Computed values

monoclinic In₂Ag₂SiS₆ (Cc) by hybrid DFT (HSE06) -> calculated width of the largest electronic gap close to E_F 2.161 eV, calculated highest occupied to lowest unoccupied eigenvalue gap 2.161 eV; vs measured: band gap = 2.41 eV (monoclinic)
tetragonal Li₂KF₃ (I4/mmm), neutral V(Li), 54-atom host supercell by hybrid DFT (HSE06) -> calculated width of the largest electronic gap close to E_F 8.869 eV, calculated highest occupied to lowest unoccupied eigenvalue gap 0.305 eV, cell spin magnetic moment 1 μB, maximum local spin moment 0.165 μB